Computed values

With HSE06 ΔSCF on r2SCAN+rVV10 geometries, we obtain for a surface Hf atom (bonded to 6 O, and to F of the adsorbate; 1.2 Å below the adsorbate-free surface's top heavy atom) beside reacted MoF6 (split into F4Mo (on Hf and O) and 2 × F (on Hf)) on bare monoclinic HfO2(001) (coverage 0.95 per nm²) (remark: its lab check passed, but had no case like this; the surface is metastable, as it has a lower form; its calibration, in a metal, may not carry over; other products may be lower; less sure for a transition metal in a compound) an EB(Hf 4f7/2) (adsorbate-free surface E_vac = 0, calibrated to one experimental line) of 22.54 eV.
With RPBE//r2SCAN+rVV10, we obtain for the ligand transfer F* + WCl6 → Cl* + WFCl5, which hands Cl to a top Hf atom (originally bonded to 6 F) on HfF4 (100) (surface unit cell of 1.52 nm²) (remark: r2SCAN+rVV10 missed its lab check on barriers) a forward activation barrier starting from the adsorbed reactant of 0.82 eV, a transition-state energy relative to the separated reactants of 1.39 eV and an Ea,rev (from the adsorbed products) of 0.76 eV.
With RPBE, we obtain for Sc segregated to the coincidence interface between Mo(001) and TiN(001) (solute coverage 1 atom per 0.79 nm², 8:9 coincidence cell, 45° rotation, TiN strained -0.7% and -0.7%) (remark: not checked against measurements; an idealized interface, with no sites tried inside the TiN) a ΔE_seg for the most stable segregation site, bulk Mo substitutional reference (negative = attractive) of -1.28 eV.
With DD-r2SCAN, we obtain for the nitrogen-nitrogen pair (N_C–N_C) in 4H-SiC (most stable geometry for each charge state) (remark: the pair may not be bound; not checked against measurements) a trace of the relaxation volume tensor for q = +1, EF at the VBM of -4.6 Å^3, a relaxation volume in charge state +1 with the Fermi level at the conduction band minimum of -4.1 Å^3, a strain derivative of the defect formation energy, dE_f/dε, for biaxial tension in the (001) plane, q = +1, EF at the VBM of 58 meV/%, a dE_f/dε for uniaxial stress ∥ [100] (ε > 0 in tension, q = +1, EF = E_VBM, min. over orientations) of 3 meV/% and a strain coefficient of the formation energy (tension positive) for uniaxial loading along [100] with free lateral relaxation, most positive over orientations, charge +1, Fermi level at EV of 63 meV/%.
With r2SCAN meta-GGA, we obtain for an O atom (bonded to 3 In; 2.88 Å from the defect) at an O vacancy holding two H (charge 0; as two H on metals; the missing O was bonded to 3 In; nearest metals In at 1.8 Å, In at 2.3 Å, In at 2.4 Å, In at 3.1 Å and In at 3.3 Å) in In-Zn-O in the amorphous phase (In:Zn at. ratio 5:1) (remark: not checked against measurements; a learned potential made the glass; with the core hole its sign may differ) an initial-state ΔBE(O 1s) vs. the O mean in the defect-free film of -0.16 eV and a change in the atom's initial-state O 1s binding energy on introducing the defect of -0.03 eV.
Calculations on the transition state of the gas-phase ligand exchange MoCp2Cl2 + SiH3N(CH3)2 → Mo(N(CH3)2)Cp2Cl + SiH3Cl (singlet path, step 2 of 2) with ωB97X-D3(BJ) yield a distance between the Si and Cl atoms that become bonded in the reaction of 2.26 Å and a bond order (Mayer) of the Si–Cl bond formed on going from reactants to products of 0.80.
Calculations on an In atom (bonded to 5 O; 3.62 Å from the defect) at an O vacancy holding two H (charge 0; as two H on metals; the missing O was bonded to 2 Ga and 1 Zn; nearest metals Ga at 1.6 Å, Ga at 2.1 Å, Zn at 2.1 Å, Ga at 3.2 Å and In at 3.5 Å) in amorphous In-Ga-Zn oxide (In:Ga:Zn = 10:1:1) with r2SCAN meta-GGA (remark: not checked against measurements; a learned potential made the glass; includes a lasting rearrangement of the glass; with the core hole its sign may differ) yield an initial-state ΔBE(In 1s) vs. the In mean in the defect-free film of 0.13 eV and a change in the atom's initial-state In 1s binding energy on introducing the defect of 0.08 eV.
With HISS, we obtain for the indium-tin pair (In_Si–Sn_Si) in Si-I (total spin moment of 1 μB in the 0 charge state and 0 μB in the -1 charge state) (remark: the pair isn't bound at some charges; such values missed their lab check) a reorganization energy in charge state 0, from the optimized geometry of charge state -1 of 0.16 eV, a Huang-Rhys parameter for charge state 0, from the relaxed geometry of charge state -1 of 7.1, a ħω_eff, charge state q = 0, along the 0/-1 configuration coordinate of 22 meV, a reorganization energy in charge state -1, from the optimized geometry of charge state 0 of 0.18 eV, a Huang-Rhys parameter for charge state -1, from the relaxed geometry of charge state 0 of 7.1 and a ħω_eff, charge state q = -1, along the 0/-1 configuration coordinate of 26 meV.
With transition-state theory with Eckart tunneling on ωB97M-V//ωB97X-D3(BJ), we obtain for Co(acac)2 + OH → Co(CH3C(O)CHC(CH2)O)(acac) + H2O in the gas phase (acac: acetylacetonate) (remark: not checked against measurements) a log10 of the fraction of collisions leading to reaction at 100 °C (high-pressure limit) of -3.6, a log10 of the fraction of collisions leading to reaction at 200 °C (high-pressure limit) of -3.6, a log10 of the fraction of collisions leading to reaction at 300 °C (high-pressure limit) of -3.6 and a log10 of the fraction of collisions leading to reaction at 400 °C (high-pressure limit) of -3.6.
Calculations on an O atom (bonded to 1 In and 2 Zn; 2.74 Å from the defect) at an O vacancy (charge +2; the missing O was bonded to 4 Zn; nearest metals Zn at 2.1 Å, Zn at 2.6 Å, Zn at 2.8 Å, Zn at 2.9 Å and Ga at 3.5 Å) in amorphous In-Ga-Zn-O (In:Ga:Zn = 1:3:6) with r2SCAN meta-GGA (remark: such values missed their lab check; a learned potential made the glass) yield a C_Q(¹⁷O) of 4.35 MHz and an EFG tensor asymmetry of 0.35.
With HSE06-D3(BJ)//r2SCAN+rVV10, we obtain for the reaction Cl* + H* → HCl(g) (recombinative desorption) at two top atoms that face each other across a trough (In-Cl and As-H) on otherwise unpassivated InAs(110) surface (surface cell area 1.57 nm²) (remark: not checked against measurements) a reaction energy with products at infinite separation of 1.06 eV, a ΔE_rxn (adsorbed products, before desorption) of 0.48 eV and a desorption energy of the gaseous product of 0.57 eV.
Calculations on the gas-phase dissociation RuH(hfac)(CO)2 → RuH(hfac)(CO) + CO (hfac: hexafluoroacetylacetonato) with ωB97M-V//ωB97X-D3(BJ) (remark: not checked against measurements; far from the other functionals) yield a BDE at 0 K of 2.16 eV.
Calculations on aluminum-site cobalt in w-AlN (total spin moment of 5 μB in the +1 charge state and 4 μB in the 0 charge state) with HISS (remark: such barriers missed their lab check, and real ones can be far lower) yield a classical barrier for hole capture at charge state 0 (configuration-coordinate diagram) of 0.00 eV and a non-radiative hole-capture barrier by Marcus theory, starting from charge state 0 of 0.00 eV.
With HSE06-D3(BJ)//r2SCAN+rVV10 with a ωB97M-V cluster correction, we obtain for the etch step (*N)2(*NH)Si(OH) + HF(g) + NH3(g) → (*N)2(*NH)SiF + H2O(g) + NH3(g) (HF replacing OH, with NH3 as the proton's relay) on β-Si3N4(0001) with a mixed termination of 6.0 OH nm⁻² and 6.0 NH nm⁻² (1.50 nm² supercell) (remark: not checked against measurements; the surface is metastable, as it has a lower form) an overall reaction energy (isolated reactants to isolated products) of -0.28 eV, a reaction energy from separated reactants to adsorbed products of -1.30 eV and an energy cost of releasing both volatile products from the surface into the gas phase of 1.01 eV.
With HSE06 hybrid DFT, we obtain for an N vacancy with added O near the interface of SiO2 on Si3N4 (1.8 Å into the amorphous Si3N4 from interface 1) (remark: one site in one model; this method missed its lab check) a +1/-1 trap level above the valence band edge of amorphous Si3N4 of 2.47 eV.
With HSE06 hybrid DFT, we obtain for an O vacancy near the interface of amorphous Al2O3 on ZnO(11-20) (2.1 Å into the amorphous Al2O3 from interface 1, at a site bonded to 3 Al) (remark: one site in one model; one charge is only metastable; a charge may be bound only by the small cell; this method missed its lab check; includes rebonding) a vertical trap level above EV of ZnO, charge state 0 → +1 of 1.73 eV, a relaxation energy after the vertical transition from charge 0 to +1 of 1.52 eV and a mass-weighted distortion ΔQ (+1/0) of 3.3 amu^½ Å.